First-principles data

Within HSE, B on Si's site in HfSiO4 (space group I41/amd) (in its lowest form at each charge) (remark: not checked against measurements) is found to have a lowest eigenvalue of the elastic dipole tensor in charge state -1, with the Fermi level at the VBM (positive for lattice expansion) of -12.9 eV, a second-largest principal value of the elastic dipole tensor P_ij at q = -1 with the Fermi level at the valence band edge (positive sign for expansion) of -8.1 eV and a P_1 in the -1 charge state for E_F = E_v (elastic dipole principal values ordered P_1 ≥ P_2 ≥ P_3, positive for dilatation of the crystal) of -8.1 eV.
Within HSE, As replacing N in β-silicon nitride (space group P63/m) (charge -3, spin 1/2, on the N site with 3 Si at a mean 1.74 Å, about C1 symmetry, nucleus: Si with 3 N at 1.80 to 1.98 Å and 1 As at 2.28 Å, 2.28 Å from the atom with the most spin) (remark: this charge is never the stable one) is found to have a spin-up minus spin-down electron count in the atom's Voronoi cell of 0.110 electrons, a s-projected spin magnetization within the atom's PAW sphere of 0.017 electrons, an atomic p spin population ρ_p (PAW sphere) of 0.033 electrons and an atomic d spin population ρ_d (PAW sphere) of 0.007 electrons.
Within PBEsol + Landauer transport, Cu substituting for Si at the (110) twin boundary in MnP-type NiSi (1.47 solute atoms per nm²) (remark: the same calculation in r2SCAN missed its lab check on pure metals' clean boundaries; may not be converged) is found to have a ΔRA relative to the clean boundary of 0.060 fΩ m², a resistance–area product (RA) of 1.21 fΩ m², a mean electron reflectivity of 42.8 % and a ballistic Landauer conductance per unit area of 0.3530 ×10¹⁵ S/m².
An O atom (bonded to 3 In and 1 Zn; to 3 In without the defect; 3.97 Å from the defect) at interstitial H (charge +1; as a hydroxyl; nearest metals Ga at 2.4 Å, Zn at 2.4 Å, Zn at 2.5 Å, Zn at 2.8 Å and Ga at 2.9 Å) in amorphous InGaZnO4 was studied in HSE06 on r2SCAN geometries (remark: such values missed their lab check; a learned potential made the glass), where its ¹⁷O quadrupole coupling C_Q (eQV_zz/h) equals 3.46 MHz.